Simulation summary

Task: estimate the LAK result for Si on the N site in LiH2N in Fddd, orthorhombic (x_Si = 25%).
Answer: net spin moment of the cell 1 μB and largest spin moment on one atom 0.257 μB

Task: estimate the DFT-LDA result for a neutral Cd vacancy in CdZnO2 in Cm, monoclinic (+3% biaxial strain in the (10-10) plane of the ordered structure, 36-atom supercell).
Answer: net spin moment of the cell 1.93 μB and largest spin moment on one atom 0.334 μB